Simulation summary

Compound; Symmetry; Case; Method; Remark; Surface energy γ [J/m^2]
TiNbO4; I-4m2; (101) surface; DFT-r2SCAN; -; 0.84
(1 1 0) Sc6PtN4 surface; I4/mmm, tetragonal; -; DFT-r2SCAN; -; 1.17
(1 3 0) ordered Sn0.125Ge0.875B3 surface; Cm, monoclinic; -; DFT-r2SCAN; may be polar; 2.10
K2ZnSiS4; C2/c; (100) surface; DFT-r2SCAN; -; 0.14